Calculated properties

Rb3Ce(PO4)2 (P-3m1); HSE; largest sphere-integrated Ce moment magnitude 0.94 μ_B
CeHg2F8 (I-42m); r²SCAN; computed minimum vertical gap between the valence and conduction bands 2.10 eV; computed energy gap including spin-orbit interaction 1.83 eV